ZrTi3N [No. 221], neutral antisite zirconium on the titanium sublattice, 40-atom cell, chemical potentials of the pure elements by DFT (r2SCAN) -> E_form 0.19 eV
Ti7Mn2 [No. 12], (110)-oriented surface, film 11.5 angstroms in thickness by DFT (LDA) (remark: doubtful: it includes the strain energy of another functional's geometry) -> surface energy σ 2.41 J/m²
V4AgTe8 [No. 216], (001)-oriented surface, film 5.4 angstroms in thickness by DFT (r2SCAN) -> WF 5.13 eV
pseudowollastonite-type strontium metasilicate, selenium replacing silicon (site 2 of 2), 1 out of 6 by DFT (r2SCAN) -> substitutional energy 8.54 eV
NaLuO2 [No. 166] by DFT (r2SCAN) -> formation energy per atom -3.07 eV per atom
Tl2O2ClBr [Pmm2], Te substituting for Br, 1 in 4 by HSE06+D3 -> calculated largest energy gap near the Fermi level 1.188 eV, calculated energy of the lowest unoccupied state relative to the highest occupied state 1.188 eV, total spin magnetic moment of the cell 1 μB, maximum local spin moment 0.676 μB
Y3Sc2 [R-3m], neutral Y vacancy (next to 3 Sc and 9 Y), 35-atom cell by SOGGA11 -> mean density of states in a window of roughly ±0.4 eV centred on E_F 1.768 states/eV per atom
AgMnO2 [No. 12], (100)-oriented surface, film 10.7 angstroms in thickness by TM (remark: not the ground state; doubtful: it includes the strain energy of another functional's geometry) -> surface energy σ 0.55 J/m²
Ta2Ni3Rh [Amm2] by MACE-MPA-0 (machine-learned potential) -> average volume per atom 13.9 Å3/atom
Hf3ZrS7Se [No. 156], phosphorus replacing sulfur (site 1 of 7), 1 out of 28 by r2SCAN+D3(BJ) (remark: doubtful: the moment doesn't fit the electron count, so bands are partly filled on this k-mesh) -> total spin magnetic moment of the cell 0.750 μB, maximum local spin moment 0.239 μB
MgHg2Te3 [Cmc21], (100) surface, 20.6 Å film by DFT (LDA) -> ionization potential 5.39 eV
Ti3B4 [No. 12], sodium replacing titanium (7-fold site), 1 out of 15 by DFT (r2SCAN) -> lattice parameter along the a axis 4.466 Å, b-axis length 13.80 Å, c lattice constant 3.042 Å, average bond length at the dopant site (7 nearest neighbors) 2.456 Å, volumetric strain based on volume per atom 1.286 %
Zr2Ir6B [No. 123], scandium replacing zirconium, 1 out of 8 by PET-MAD-S 1.6 (machine-learned potential) -> substitutional energy 0.01 eV
MoNiSi [No. 62] by DFT-PBEsol -> mean density of states in a window of roughly ±0.4 eV centred on E_F 0.713 states/eV per atom
ScZr4N5 [No. 87], (110)-oriented surface, film 20.3 angstroms in thickness by DFT-PBEsol -> mean density of states in a window of roughly ±0.2 eV centred on E_F 0.280 states/eV per atom
M'-gadolinium tantalate, lutetium replacing gadolinium, 1 out of 4 by DD-r2SCANH -> calculated largest energy gap near the Fermi level 6.435 eV, calculated energy of the lowest unoccupied state relative to the highest occupied state 6.435 eV, total spin magnetic moment of the cell 21 μB, maximum local spin moment 6.951 μB
Ti5In, film, in (010) orientation,, ≈12 Å thick, Ti → Zr substitution at the outermost Ti sites by DFT-PBEsol -> WF 4.30 eV
MgZrRhZn [No. 216], (110)-oriented surface, film 4.5 angstroms in thickness by DFT (r2SCAN) -> surface energy σ 1.47 J/m²
Mg2SnZnO4 [No. 6], neutral antisite tin on the magnesium sublattice (site 1 of 2), 32-atom cell, chemical potentials of the pure elements by AM05 (remark: doubtful: it includes the strain energy of another functional's geometry) -> E_form 3.53 eV
Hf3ZrC2N2 [No. 12], (010)-oriented surface, film 8.1 angstroms in thickness by r2SCAN+SOC (remark: doubtful: it includes the strain energy of another functional's geometry) -> surface energy σ 3.32 J/m²
RuIrCuAl [P4mm], (110) surface, 8.1 Å film by r2SCAN+D3(BJ) -> WF 4.90 eV
BaRhIrSn2 [No. 119] by DFT (LDA) (remark: doubtful: it includes the strain energy of another functional's geometry) -> formation energy per atom -0.52 eV per atom
La6P5S [No. 12], neutral phosphorus vacancy (site 3 of 3), 36-atom cell, chemical potentials of the pure elements by DFT-PBEsol (remark: doubtful) -> E_form 3.35 eV
CuAgSn2Zn2Mn2Se8 [No. 5] by hybrid DFT (HSE06) -> formation energy per atom -0.59 eV per atom